r²SCAN predicts that wurtzite zinc telluride (applied [1-100]–[11-20] shear of +5.4%) has a mean distance to the nearest neighbour of 2.631 Å, a shortest distance from Zn to its first shell of neighbours of 2.631 Å and a longest distance from Zn to its first shell of neighbours of 2.665 Å.
r²SCAN predicts that Hf3VN (space group Pm-3m) (on the lattice of Hf3TiN) has a mean distance to the nearest neighbour of 2.404 Å and a mean distance from the V site to its 12 nearest neighbours of 3.140 Å.